At the HSE06 level, double perovskite Ba2MgUO6 shows a volume per atom of 14.7 Å³ per atom.